Calculated properties

compound & symmetry & case & theory & result \\
\hline
CoCu4Pt2 & Immm & (010) slab, 7.2 Å film & DFT (r2SCAN) & average nearest-neighbor distance 2.493 Å; distance between the top and bottom atomic planes of the slab 5.592 Å; shortest nearest-neighbor distance 2.423 Å \\
W4CoCuAl10 & P4/mmm & - & DFT-PBEsol & D(E) averaged from about 0.4 eV below to about 0.4 eV above EF 0.352 states/eV per atom; spin polarisation in the vicinity of the Fermi level -36.78 %; GH 105.4 GPa; VRH Young's modulus 261.0 GPa; second-order elastic constant C11 264.7 GPa; second-order elastic constant C12 152.6 GPa \\
Fe6MoSi4W & I4/mmm & - & DFT (r2SCAN) & cell volume per atom 11.0 Å³ per atom \\
AlMnNbNi & F-43m & - & DFT (r2SCAN) & cell volume per atom 13.2 Å³ per atom \\